ωB97M-V//ωB97X-D3(BJ) run on gaseous AsPhCl2, name: dichloro(phenyl)arsine finished: C 2p share of the orbital emptied by vertical ionization = 93 %, Cl 3p share of the orbital emptied by vertical ionization = 5 %, root-mean-square radius of the orbital emptied by vertical ionization = 1.9 Å
ωB97M-V//ωB97X-D3(BJ) run on gaseous InMe2(dmp), name: (3-dimethylaminopropyl)dimethylindium (DADI) finished: C 2p share of the orbital emptied by vertical ionization = 71 %, In 5p share of the orbital emptied by vertical ionization = 11 %, H 1s share of the orbital emptied by vertical ionization = 8 %, C 2s share of the orbital emptied by vertical ionization = 4 %, root-mean-square radius of the orbital emptied by vertical ionization = 2.0 Å
ωB97M-V//ωB97X-D3(BJ) run on gaseous Cu(acac)(C2H4), name: (acetylacetonato)(ethylene)copper finished: C 2p share of the orbital emptied by vertical ionization = 56 %, O 2p share of the orbital emptied by vertical ionization = 36 %, root-mean-square radius of the orbital emptied by vertical ionization = 1.8 Å
ωB97M-V//ωB97X-D3(BJ) run on gaseous GaMe(hfac), name: (hexafluoroacetylacetonato)(methyl)gallium finished: C 2p share of the orbital emptied by vertical ionization = 68 %, O 2p share of the orbital emptied by vertical ionization = 23 %, F 2p share of the orbital emptied by vertical ionization = 5 %, root-mean-square radius of the orbital emptied by vertical ionization = 1.9 Å
ωB97M-V//ωB97X-D3(BJ) run on gaseous GeH3(iBu), name: isobutylgermane finished: C 2p share of the orbital emptied by vertical ionization = 59 %, Ge 4p share of the orbital emptied by vertical ionization = 20 %, H 1s share of the orbital emptied by vertical ionization = 17 %, root-mean-square radius of the orbital emptied by vertical ionization = 2.0 Å
ωB97M-V//ωB97X-D3(BJ) run on gaseous Ga(C5Me5), name: (pentamethylcyclopentadienyl)gallium finished: C 2p share of the orbital emptied by vertical ionization = 81 %, H 1s share of the orbital emptied by vertical ionization = 10 %, Ga 4p share of the orbital emptied by vertical ionization = 7 %, root-mean-square radius of the orbital emptied by vertical ionization = 2.0 Å
ωB97M-V//ωB97X-D3(BJ) run on gaseous ZnMe(dmp), name: (3-dimethylaminopropyl)(methyl)zinc finished: C 2p share of the orbital emptied by vertical ionization = 69 %, N 2p share of the orbital emptied by vertical ionization = 9 %, H 1s share of the orbital emptied by vertical ionization = 8 %, C 2s share of the orbital emptied by vertical ionization = 5 %, root-mean-square radius of the orbital emptied by vertical ionization = 2.0 Å
ωB97M-V//ωB97X-D3(BJ) run on gaseous SiF4(py), name: tetrafluoro(pyridine)silicon finished: C 2p share of the orbital emptied by vertical ionization = 97 %, root-mean-square radius of the orbital emptied by vertical ionization = 1.7 Å
ωB97M-V//ωB97X-D3(BJ) run on gaseous C2F3, name: trifluorovinyl radical finished: C 2p share of the orbital emptied by vertical ionization = 62 %, F 2p share of the orbital emptied by vertical ionization = 30 %, share of the orbital emptied by vertical ionization that lies outside the free atoms' occupied shells = 7 %, root-mean-square radius of the orbital emptied by vertical ionization = 1.4 Å
ωB97M-V//ωB97X-D3(BJ) run on gaseous AlMe2(OiPr), name: isopropoxodimethylaluminium (DMAI) finished: C 2p share of the orbital emptied by vertical ionization = 55 %, O 2p share of the orbital emptied by vertical ionization = 27 %, H 1s share of the orbital emptied by vertical ionization = 8 %, root-mean-square radius of the orbital emptied by vertical ionization = 2.1 Å
ωB97M-V//ωB97X-D3(BJ) run on gaseous Al(acac)2, name: bis(acetylacetonato)aluminium finished: C 2p share of the orbital emptied by vertical ionization = 70 %, O 2p share of the orbital emptied by vertical ionization = 18 %, H 1s share of the orbital emptied by vertical ionization = 9 %, share of the orbital emptied by vertical ionization that lies outside the free atoms' occupied shells = 4 %, root-mean-square radius of the orbital emptied by vertical ionization = 2.0 Å
ωB97M-V//ωB97X-D3(BJ) run on gaseous Htfac, name: trifluoroacetylacetone (enol) finished: C 2p share of the orbital emptied by vertical ionization = 60 %, O 2p share of the orbital emptied by vertical ionization = 35 %, root-mean-square radius of the orbital emptied by vertical ionization = 1.6 Å
ωB97M-V//ωB97X-D3(BJ) run on gaseous c-C4F7, name: heptafluorocyclobutyl radical finished: C 2p share of the orbital emptied by vertical ionization = 65 %, F 2p share of the orbital emptied by vertical ionization = 28 %, share of the orbital emptied by vertical ionization that lies outside the free atoms' occupied shells = 6 %, root-mean-square radius of the orbital emptied by vertical ionization = 1.4 Å
ωB97M-V//ωB97X-D3(BJ) run on gaseous ZrCp(OH)3, name: (cyclopentadienyl)trihydroxozirconium finished: C 2p share of the orbital emptied by vertical ionization = 83 %, O 2p share of the orbital emptied by vertical ionization = 7 %, Zr 4d share of the orbital emptied by vertical ionization = 7 %, root-mean-square radius of the orbital emptied by vertical ionization = 1.9 Å
ωB97M-V//ωB97X-D3(BJ) run on gaseous phenol finished: C 2p share of the orbital emptied by vertical ionization = 80 %, O 2p share of the orbital emptied by vertical ionization = 18 %, root-mean-square radius of the orbital emptied by vertical ionization = 1.9 Å
ωB97M-V//ωB97X-D3(BJ) run on gaseous Al(CH2tBu)Cl2, name: dichloro(neopentyl)aluminium finished: C 2p share of the orbital emptied by vertical ionization = 64 %, Cl 3p share of the orbital emptied by vertical ionization = 19 %, H 1s share of the orbital emptied by vertical ionization = 6 %, Al 3s share of the orbital emptied by vertical ionization = 4 %, root-mean-square radius of the orbital emptied by vertical ionization = 2.1 Å
ωB97M-V//ωB97X-D3(BJ) run on gaseous Si(OMe)3(OPh), name: trimethoxy(phenoxy)silane finished: C 2p share of the orbital emptied by vertical ionization = 81 %, O 2p share of the orbital emptied by vertical ionization = 17 %, root-mean-square radius of the orbital emptied by vertical ionization = 2.0 Å
ωB97M-V//ωB97X-D3(BJ) run on gaseous CCl, name: chloromethylidyne radical finished: C 2p share of the orbital emptied by vertical ionization = 75 %, Cl 3p share of the orbital emptied by vertical ionization = 20 %, share of the orbital emptied by vertical ionization that lies outside the free atoms' occupied shells = 4 %, root-mean-square radius of the orbital emptied by vertical ionization = 1.3 Å
ωB97M-V//ωB97X-D3(BJ) run on gaseous InMe2(OH), name: hydroxodimethylindium finished: C 2p share of the orbital emptied by vertical ionization = 68 %, O 2p share of the orbital emptied by vertical ionization = 13 %, In 5p share of the orbital emptied by vertical ionization = 7 %, H 1s share of the orbital emptied by vertical ionization = 4 %, root-mean-square radius of the orbital emptied by vertical ionization = 2.1 Å
ωB97M-V//ωB97X-D3(BJ) run on gaseous C(OH), name: hydroxocarbon finished: C 2p share of the orbital emptied by vertical ionization = 82 %, O 2p share of the orbital emptied by vertical ionization = 8 %, H 1s share of the orbital emptied by vertical ionization = 5 %, root-mean-square radius of the orbital emptied by vertical ionization = 1.2 Å
ωB97M-V//ωB97X-D3(BJ) run on gaseous aniline finished: C 2p share of the orbital emptied by vertical ionization = 69 %, N 2p share of the orbital emptied by vertical ionization = 28 %, root-mean-square radius of the orbital emptied by vertical ionization = 2.0 Å
ωB97M-V//ωB97X-D3(BJ) run on gaseous RuMeF, name: fluoro(methyl)ruthenium finished: C 2p share of the orbital emptied by vertical ionization = 42 %, Ru 5s share of the orbital emptied by vertical ionization = 30 %, Ru 4d share of the orbital emptied by vertical ionization = 20 %, share of the orbital emptied by vertical ionization that lies outside the free atoms' occupied shells = 5 %, root-mean-square radius of the orbital emptied by vertical ionization = 1.6 Å
ωB97M-V//ωB97X-D3(BJ) run on gaseous CHI2, name: diiodomethyl radical finished: C 2p share of the orbital emptied by vertical ionization = 57 %, I 5p share of the orbital emptied by vertical ionization = 41 %, root-mean-square radius of the orbital emptied by vertical ionization = 1.9 Å
ωB97M-V//ωB97X-D3(BJ) run on gaseous ZrCpCl3, name: trichloro(cyclopentadienyl)zirconium finished: C 2p share of the orbital emptied by vertical ionization = 72 %, Cl 3p share of the orbital emptied by vertical ionization = 19 %, Zr 4d share of the orbital emptied by vertical ionization = 6 %, root-mean-square radius of the orbital emptied by vertical ionization = 2.1 Å